Al3Ni2CoZr2Hf (#38), (001) in-plane biaxial strain of +2%, no out-of-plane cell relaxation; optB88-vdW; DOS near E_F (about ±0.2 eV): 0.734 states/eV per atom
SrGeF (#166); PBEsol+D3; formation energy: -2.4 eV/atom
BeCs2Si (#63); HSE06; calculated band gap: 1.1 eV
Zn3Hg2MgTe6 (#156), under biaxial strain of -1.2% in the (10-10) plane; HSE06; electron effective mass: 0.09 m_0
Cs3PO2S2 (#44); DSH; calculated lowest direct bandgap: 5.648 eV
AlGaInScSe6 (#146); r²SCAN; formation energy: -1.0 eV/atom
AlCr2ZrC2 (#194); PBEsol (remark: without LO-TO splitting); ω_max(Γ): 613 cm-1
Sn2Rh3Ca (#191); LDA; volume: 19 Å3/atom
VSc2AsO8 (#38); r²SCAN (remark: doubtful); electron effective mass: 2.02 m_0
FeCo5Au2N2 (I4/mmm); v2-sregTM; magnetic moment per atom: 1.0 μ_B/atom
KAgPtF6 (P312), -2% biaxial strain in the (0001) plane; PBEsol; calculated band gap: 1.9 eV
ordered RhAl0.625Ga0.375 (#146); PBEsol; compression modulus: 196 GPa